Formula	Space group	Case	Theory	Remark	Result
Tl2VSCl5	I4mm, No. 107	(001) biaxial strain, ε = +2%	PET-OMat-S (machine-learned potential)	-	energy relative to the unstrained cell 1.080 meV/atom; mean in-plane stress, positive in tension 0.303 GPa
TaNi7	Fm-3m, No. 225	under uniaxial strain of -1.5% in the [110] direction	SevenNet-0 (machine-learned potential)	-	energy relative to the unstrained cell 1.489 meV/atom; uniaxial stress, positive in tension -2.818 GPa
α-N	Pa-3	-3.6% uniaxial strain along [110]	rev-vdW-DF2	-	energy relative to the unstrained cell 0.145 meV/atom; uniaxial stress, positive in tension -0.097 GPa
Ca2V3O8	C2/m, No. 12	(001) biaxial strain, ε = +1.5%	SevenNet-l3i5 (machine-learned potential)	-	energy relative to the unstrained cell 2.573 meV/atom; mean in-plane stress, positive in tension 2.167 GPa
Fe2Co	P-3m1, No. 164	(0001) biaxial strain, ε = +1.2%	MACE-MPA-0 (machine-learned potential)	-	energy relative to the unstrained cell 4.411 meV/atom; mean in-plane stress, positive in tension 4.933 GPa
zinc blende mercury(II) sulfide	-	(001) biaxial strain, ε = -0.75%	Stillinger-Weber (force field)	-	energy relative to the unstrained cell 0.719 meV/atom; mean in-plane stress, positive in tension -0.614 GPa
SnSi2O6	C222, No. 21	(001) biaxial strain, ε = +1.2%	DFT-r2SCAN	-	energy relative to the unstrained cell 1.224 meV/atom; mean in-plane stress, positive in tension 1.156 GPa
orthorhombic ferrous disulfide	-	+2.4% axial strain along [010] at fixed cross-section	PET-OMAD-S+D3(BJ) (machine-learned potential)	-	energy relative to the unstrained cell 9.332 meV/atom; uniaxial stress, positive in tension 9.703 GPa
stannite-type CZSiS	-	under biaxial strain of +1.6% in the (110) plane, other dimensions fixed	PET-OMat-S (machine-learned potential)	-	energy relative to the unstrained cell 5.344 meV/atom; mean in-plane stress, positive in tension 2.808 GPa
CdSn4Se5	I4/m, No. 87	under biaxial strain of +1.5% in the (001) plane, other dimensions fixed	PET-OMAD-S (machine-learned potential)	-	energy relative to the unstrained cell 5.063 meV/atom; mean in-plane stress, positive in tension 2.039 GPa
CoPtCu5	R3m, No. 160	under biaxial strain of +2.4% in the (0001) plane, other dimensions fixed	DFT-r2SCAN	doubtful	energy relative to the unstrained cell 18.58 meV/atom
C6H16B2Cl4N2	P-1	+3% biaxial strain in the (001) plane	r2SCAN+D3(BJ)	-	energy relative to the unstrained cell 1.113 meV/atom; mean in-plane stress, positive in tension 0.514 GPa
V3WCN2	Imm2, No. 44	under biaxial strain of +2.4% in the (010) plane, other dimensions fixed	PET-OMAD-S (machine-learned potential)	-	energy relative to the unstrained cell 23.39 meV/atom; mean in-plane stress, positive in tension 14.55 GPa
C15b MgYNi4	-	under uniaxial strain of +2% in the [110] direction	PET-OMat-S (machine-learned potential)	-	energy relative to the unstrained cell 2.724 meV/atom; uniaxial stress, positive in tension 3.048 GPa
Al2Ti2O7	C2/c, No. 15	under uniaxial strain of +2.25% in the [001] direction	DFT-PBEsol	-	energy relative to the unstrained cell 1.348 meV/atom; uniaxial stress, positive in tension 0.585 GPa
C13H10N4O5	C2, No. 5	(010) biaxial strain, ε = +3%	r2SCAN+D3(BJ)-ATM	-	energy relative to the unstrained cell 1.398 meV/atom; mean in-plane stress, positive in tension 0.673 GPa
CuGaO2	Pna21	-1.6% biaxial strain in the (010) plane	DFT-PBEsol	-	energy relative to the unstrained cell 2.600 meV/atom; mean in-plane stress, positive in tension -2.046 GPa
Pt6AgAu	P4/mmm	+1.5% biaxial strain in the (001) plane	EAM (force field)	-	energy relative to the unstrained cell 3.812 meV/atom; mean in-plane stress, positive in tension 2.550 GPa
LaMnSiN	P4/nmm, No. 129	under uniaxial strain of -3.6% in the [001] direction	PET-OMat-S (machine-learned potential)	-	energy relative to the unstrained cell 12.76 meV/atom; uniaxial stress, positive in tension -7.207 GPa
Sr4Pd8Bi3Sb	Fmm2, No. 42	(010) biaxial strain, ε = +1.5%	PET-OMAD-S (machine-learned potential)	-	energy relative to the unstrained cell 3.219 meV/atom; mean in-plane stress, positive in tension 1.433 GPa
BaNiO3	P63mc	+2% biaxial strain in the (10-10) plane	DFT-r2SCAN	doubtful	energy relative to the unstrained cell 6.301 meV/atom; mean in-plane stress, positive in tension 3.785 GPa
Sr2Au3Ag4	Fmmm, No. 69	+1.5% axial strain along [001] at fixed cross-section	MACE-MPA-0 (machine-learned potential)	-	energy relative to the unstrained cell 1.423 meV/atom; uniaxial stress, positive in tension 1.321 GPa
NiPt3Si8	Pm-3m, No. 221	(110) biaxial strain, ε = +2.4%	DFT-PBEsol	doubtful	energy relative to the unstrained cell 6.864 meV/atom
Ne (neon)	Im-3m, No. 229	(001) biaxial strain, ε = +2%	r2SCAN+D3(BJ)	-	energy relative to the unstrained cell -0.100 meV/atom; mean in-plane stress, positive in tension -0.036 GPa